| crystal | symmetry | case | functional | remark | result |
|---|---|---|---|---|---|
| Ti3Ga | - | film with its surfaces parallel to the (111) planes, about 9 Å thick, with gold in place of the outermost gallium | r²SCAN | - | magnetization M 0.3 μB/atom |
| KRh2P2 | I4/mmm, no. 139 | (1 0 1) face, 7.4 Å thick | r²SCAN | - | electron work function 4.5 eV |
| Sr2Pd3 | C2/c, no. 15 | Ca substituting for Sr, substituted fraction x = 1/12 | HSE06 | - | density of states N(E) averaged over approximately E_F ± 0.4 eV 0.217 states/eV per atom |
| Mg2Cd3Zn3S8 | Pm, no. 6 | Cu substituting for Mg (site 2 of 2), substituted fraction x = 1/4 | r2SCAN+D3(BJ)-ATM | doubtful: the moment doesn't fit the electron count, so bands are partly filled on this k-mesh | total spin moment m_s of the cell 0.824 μ_B; largest single-site spin moment (m_max) 0.356 μ_B |
| MoMnFeAl | F-43m, no. 216 | Cu substituting for Mn, substituted fraction x = 1/8 | OFR2 | - | density of states N(E) averaged over approximately E_F ± 0.4 eV 0.487 states/eV per atom |
| ZrScTi2Ni8Al4 | I4/mmm | - | PET-OMat-S (machine-learned potential) | - | Hill shear modulus 55.07 GPa; modulus of elasticity (Hill average) 147.4 GPa; maximum zone-centre vibrational frequency of the computational cell 334.8 cm⁻¹; energy of mixing ΔE_mix (reference states: ScTiNi4Al2 and ZrTiNi4Al2, both in space group P4/mmm) 0.298 meV per atom; Poisson's ratio (Voigt–Reuss–Hill average) 0.338; longitudinal wave speed c_L in a polycrystal 6.000 km/s |
| YScPd2 | Immm | - | optB88-vdW | - | theoretical E_gap 0.0 eV |
| CdZn3Te4 | P-4m2, no. 115 | Sb substituting for Te (next to 2 Cd and 2 Zn), substituted fraction x = 1/16 | MACE-MPA-0 (machine-learned potential) | - | substitution energy E_sub 1.2 eV |
| YCuP | I4_1md, no. 109 | - | MACE-MPA-0 (machine-learned potential) | - | lowest zone-center optical phonon frequency (negative if imaginary) 100.2 cm⁻¹ |
| GeS2 | Fdd2, no. 43 | vanadium substituting for Ge (site 1 of 2), substituted fraction x = 1/12 | vdW-DF-C09 | doubtful: it includes the strain energy of another functional's geometry | substitution energy E_sub -0.8 eV |
| Ti3Ga2O | P4132 | Hg substituting for Ga, 1 in 8 | HSE06 | - | density of states N(E) averaged over approximately E_F ± 0.4 eV 0.309 states/eV per atom |
| beta-NaN3 | - | neutral interstitial Na, 32 atoms per supercell | PBEsol | doubtful: the moment doesn't fit the electron count, so bands are partly filled on this k-mesh | total spin moment m_s of the cell 0.875 μ_B; largest single-site spin moment (m_max) 0.053 μ_B |
| Ti2Sn | P6_3/mmc, no. 194 | (10-10) face, 4.1 Å thick | r²SCAN | doubtful | density of states N(E) averaged over approximately E_F ± 0.2 eV 2.003 states/eV per atom |
| IrTe6I3 | R-3c | - | rev-vdW-DF2 | - | theoretical largest energy gap near the Fermi level 0.788 eV; theoretical highest occupied to lowest unoccupied eigenvalue gap 0.788 eV |
| CdO | R3m, no. 160 | - | r²SCAN | - | a-axis lattice constant 3.619 Å; c-axis lattice parameter 25.87 Å |
| C14 NbCo2 | P6_3/mmc, no. 194 | Ta substituting for Nb, substituted fraction x = 1/12 | SevenNet-0 (machine-learned potential) | - | substitution energy E_sub -0.2 eV |
| Ni6InSn | P-6m2, no. 187 | neutral interstitial B atom, 24-atom supercell, elemental reference states | SevenNet-l3i5 (machine-learned potential) | - | ΔE_f -0.8 eV |
| InGaAl2N4 | P-42c | neutral Ga vacancy, 32-atom cell | PBEsol | - | total spin moment m_s of the cell 1 μ_B; largest single-site spin moment (m_max) 0.184 μ_B |
| CdSe | - | film with its surfaces parallel to the (10-10) planes, about 11 Å thick, with tellurium in place of the outermost selenium | HSE06@PBE | - | conduction band minimum below the vacuum level 4.1 eV |
| CoPdSi4 | R-3m, no. 166 | neutral Si antisite on the Co site, 24-atom supercell, elemental reference states | PBEsol | - | ΔE_f 3.5 eV |
| Fe3GeTe2 | P6_3/mmc, no. 194 | neutral interstitial Te, 36-atom supercell, elemental reference states | r2SCAN+D3(BJ) | - | ΔE_f 1.7 eV |
| Tl2HgBr4 | C2/m | (100) surface, 11.8 Å film | HSEsol | - | theoretical E_gap 2.8 eV |
| Nb2MoSi2 | P4/mbm, no. 127 | - | HSE06 | - | heat of formation -0.6 eV/atom |
| Zr2BN | Cmcm | (001) surface, 8.0 Å film | r²SCAN | - | nearest-neighbor distance averaged over all atoms 2.085 Å; slab thickness d between the centres of the outermost atoms 6.596 Å; closest atom–atom distance 1.732 Å |
| MgVI4 | P2/m, no. 10 | - | r²SCAN | - | magnetization M 0.5 μB/atom |
| NbW2Mo | Immm, no. 71 | (0 1 0) face, 6.7 Å thick | PBEsol | - | density of states N(E) averaged over approximately E_F ± 0.2 eV 1.006 states/eV per atom |
| Sn2BiSbTe5 | Cm, no. 8 | - | TM | doubtful: it includes the strain energy of another functional's geometry | heat of formation -0.2 eV/atom |
| CaZn2GaSi | - | (100) film, about 8 Å thick (on the ordered crystal's own axes) | OFR2 | - | electron work function 4.0 eV |
| pyrite-type PdN2 | Pa-3, no. 205 | H substituting for N, substituted fraction x = 1/32 | HSE06 | doubtful: it includes the strain energy of another functional's geometry | substitution energy E_sub 0.6 eV |
| LiSrP | P-6m2, no. 187 | (11-20) face, 10.6 Å thick | r²SCAN | - | nearest-neighbor distance averaged over all atoms 2.607 Å; slab thickness d between the centres of the outermost atoms 8.544 Å; closest atom–atom distance 2.318 Å |
| ZnAl3 | - | film with its surfaces parallel to the (110) planes, approximately 8 Å thick, {100} in cubic notation, with gallium replacing the outermost aluminum | rev-vdW-DF2 | - | electron work function 4.5 eV |
| TlKS | Pnma, no. 62 | - | HSE06 | - | theoretical E_gap 2.0 eV |